- Al₇BN₈ (Cm), Al-site Gd, alloy with ordered site occupancy, 4b crystallographic site with 4 adjacent nitrogen atoms, 1.90 Å away on average: r2SCAN r_min(Gd–N), charge state q = -2 2.20 angstrom, magnitude of the Gd displacement from its lattice site for defect charge -2 0.10 angstrom